Calculated properties

Q: What does DFT-PBEsol give for diffusion of the interstitial N along the coincidence interface of Al3Sc(111) with Ta-terminated WC-type TaN(0001) (1:4 coincidence cell, rotation angle 0°, TaN strained by -1.6% and -1.6%) (remark: the same calculation in r2SCAN missed its lab check; an idealized interface)?
A: The defect formation energy at the boundary minus that of the same defect in bulk Al3Sc is -0.52 eV.